DFT results

crystal, space group, functional, density of states effective mass for electrons [m₀], effective density of states in the conduction band at 300 K [cm^-3], gap to the next-higher conduction band [eV], hole effective mass mh* [m₀], "m*_DOS,h [m₀]", effective density of states at the valence band edge at 300 K [cm^-3]
Cs2BaIn2Br6, #12, r²SCAN+rVV10, 1.9, 6.4e+19, 0.38, 1.4, 2.1, 7.5e+19